Relaxed structures from a DFT study of a recoiling Ga atom in GaSb (F-43m); bonded to 4 Sb, 144-atom cell at 0 K, 11° from pointing at a bonded neighbour, on a line that passes 0.5 Å from the Sb atom 2.6 Å ahead

They can include metastable forms, forms that only their symmetry keeps from distorting, and reference structures, such as a clean host or a free molecule. Many lattices were held, and may come from another functional. Learned potentials proposed many of the starting structures, and made any amorphous part.

A supercell after a recoil (72 Ga and 72 Sb atoms), relaxed in r2SCAN:
144
Lattice="12.2667 -9.2 -9.2 12.2667 -9.2 9.2 -12.2667 -9.2 9.2" pbc="T T T"
Ga 12.219 -12.287 -6.099
Ga 9.152 -9.218 -6.123
Sb 7.63 -10.769 -4.586
Sb 13.766 -10.771 -4.575
Sb 16.827 -13.824 -4.52
Ga 12.228 -9.219 -3.068
Ga 12.227 -15.343 -3.041
Ga 18.437 -15.313 -2.977
Ga 9.156 -12.304 -3.039
Ga 15.364 -12.184 -2.983
Ga 6.099 -9.273 -3.012
Sb 13.773 -13.805 -1.557
Sb 7.602 -13.841 -1.523
Sb 4.564 -10.79 -1.48
Sb 10.688 -10.748 -1.532
Sb 7.622 -7.697 -1.513
Sb 4.668 -4.52 -1.405
Ga 18.387 -18.371 -0.023
Ga 3.013 -15.369 0.038
Ga 9.112 -15.397 0.002
Ga 15.458 -15.178 -0.026
Ga 12.275 -12.251 -0.025
Ga 9.157 -9.236 0.021
Ga -0.071 -12.338 0.068
Ga 6.101 -12.33 0.055
Ga 3.051 -9.274 0.069
Ga 6.124 -6.188 0.071
Ga -0.11 -6.15 0.083
Ga 2.992 -3.069 0.066
Sb 13.806 -16.838 1.443
Sb 10.583 -13.71 1.441
Sb 19.916 -16.883 1.545
Sb 13.766 -10.724 1.536
Sb 4.554 -19.961 1.585
Sb 1.468 -16.897 1.56
Sb 7.6 -16.913 1.571
Sb -1.639 -13.845 1.571
Sb 4.552 -13.849 1.58
Sb 1.469 -10.777 1.572
Sb 7.607 -10.751 1.561
Sb -1.623 -7.754 1.563
Sb 4.541 -7.684 1.581
Sb 1.487 -4.641 1.582
Sb -1.58 -1.566 1.564
Ga 16.663 -14.008 1.724
Ga 12.095 -15.214 2.935
Ga 18.386 -15.209 2.934
Ga 15.466 -12.254 2.895
Ga 15.43 -18.545 2.95
Ga -3.177 -12.201 3.025
Ga 6.076 -21.504 3.128
Ga 9.095 -18.508 3.085
Ga 3.006 -18.418 3.097
Ga 6.066 -15.397 3.125
Ga -0.074 -15.35 3.08
Ga 3.018 -12.306 3.098
Ga 9.117 -12.267 3.125
Ga -0.053 -9.23 3.109
Ga 6.084 -9.223 3.106
Ga 12.229 -9.226 3.07
Ga -3.112 -6.18 3.102
Ga 3.034 -6.141 3.139
Sb 13.755 -20.031 4.618
Sb -1.588 -16.894 4.621
Sb 10.614 -16.897 4.625
Sb 13.753 -16.86 4.598
Sb 16.929 -16.86 4.585
Sb -4.614 -13.824 4.607
Sb 1.477 -13.832 4.621
Sb 7.611 -13.846 4.635
Sb 13.814 -13.731 4.565
Sb -1.589 -10.774 4.616
Sb 4.551 -10.774 4.622
Sb 10.703 -10.763 4.615
Sb -4.658 -7.71 4.617
Sb 1.479 -7.694 4.629
Sb 7.608 -7.691 4.636
Sb -1.585 -4.631 4.616
Sb 10.639 -23.034 4.688
Sb 7.59 -19.983 4.697
Sb 4.551 -16.938 4.662
Ga -3.116 -15.356 6.147
Ga 3.003 -15.38 6.143
Ga -6.146 -12.26 6.095
Ga -3.102 -9.221 6.144
Ga 9.165 -9.226 6.143
Ga 15.319 -21.543 6.205
Ga 9.094 -15.361 6.238
Ga -0.067 -12.302 6.151
Ga 6.074 -12.304 6.17
Ga 12.193 -12.303 6.183
Ga 3.019 -9.232 6.152
Ga -6.189 -6.187 6.153
Ga 8.98 -21.644 6.269
Ga 12.066 -18.589 6.3
Ga 5.967 -18.537 6.266
Ga 15.442 -15.231 6.28
Sb 4.544 -7.689 7.65
Sb 10.67 -26.094 7.697
Sb 13.731 -23.043 7.705
Sb 7.587 -16.965 7.71
Sb 1.482 -16.901 7.685
Sb 4.546 -13.861 7.682
Sb -1.589 -13.837 7.693
Sb 10.663 -13.829 7.715
Sb 1.478 -10.769 7.682
Sb 7.625 -10.76 7.67
Sb 13.745 -10.765 7.691
Sb -4.641 -10.746 7.678
Sb -7.733 -7.699 7.697
Sb -1.576 -7.687 7.686
Sb 10.526 -20.078 7.804
Sb 13.745 -16.9 7.755
Sb 4.709 -20.176 7.922
Sb 7.351 -22.906 7.951
Ga 9.088 -24.504 9.129
Ga 3.077 -18.482 9.114
Ga -0.055 -15.376 9.214
Ga 6.066 -15.404 9.232
Ga -3.139 -12.312 9.205
Ga 2.986 -12.34 9.193
Ga 9.13 -12.277 9.243
Ga -0.077 -9.257 9.215
Ga -6.197 -9.244 9.218
Ga 12.201 -9.226 9.219
Ga 8.991 -18.528 9.366
Sb 7.369 -20.208 10.62
Sb 4.66 -10.861 10.639
Sb 7.626 -13.866 10.745
Sb 4.548 -16.952 10.756
Sb -1.592 -16.894 10.759
Sb 1.478 -13.852 10.771
Sb -4.639 -13.822 10.79
Sb -1.599 -10.785 10.753
Ga 6.169 -18.497 12.231
Ga -3.112 -15.373 12.309
Ga 3.035 -15.401 12.273
Ga -0.116 -12.353 12.282
Ga 6.122 -12.339 12.303
Sb 4.548 -19.933 13.808
Sb 1.481 -16.896 13.823
Sb 4.55 -13.847 13.814
Ga 3.016 -18.434 15.35
Ga -0.056 -15.384 15.36
